Calculated properties

With HSE06, we obtain for C on Si's site near the interface of SiO2 on 4H-SiC(11-20) (2.0 Å into the amorphous SiO2 from interface 2, at a site bonded to 1 C + 3 O) (remark: one site in one model; one charge is only metastable; includes a wider rearrangement of the stack; its depth differs with its charge; this method missed its lab check; includes rebonding) a vertical transition level for charge +2 to +1 above the VBM of 4H-SiC of 2.77 eV, an E(q = +1, geometry of q = +2) − E(q = +1, relaxed geometry) of 3.10 eV and a ΔQ (+2/+1) of 11.8 amu^½ Å.